Calculated properties

Calculations on an O atom (bonded to 1 In and 3 Zn; 2.98 Å from the defect) at an O vacancy holding two H (charge 0; as two H on metals; the missing O was bonded to 1 Ga and 2 Zn; nearest metals Zn at 1.8 Å, Zn at 1.9 Å, Ga at 2.4 Å, Zn at 3.3 Å and Ga at 3.3 Å) in amorphous indium gallium zinc oxide with an atomic ratio of In:Ga:Zn = 1:1:4 with HSE06 on r2SCAN geometries (remark: such values missed their lab check; a learned potential made the glass) yield a quadrupole coupling C_Q of ¹⁷O of 2.07 MHz. With r²SCAN, we obtain for an O atom (bonded to 1 In, 1 Ga and 2 Zn; 3.31 Å from the defect) at interstitial H (charge -1; as H on metal; nearest metals In at 1.8 Å, In at 1.9 Å, Zn at 2.2 Å, Zn at 2.9 Å and Zn at 3.2 Å) in amorphous indium gallium zinc oxide with an atomic ratio of In:Ga:Zn = 1:1:2 (remark: such values missed their lab check; a learned potential made the glass; usually not the lowest form at this charge; includes a lasting rearrangement of the glass; the sign means little, as η is near 1) a quadrupole coupling C_Q of ¹⁷O of -2.91 MHz and a field-gradient asymmetry η of 0.93.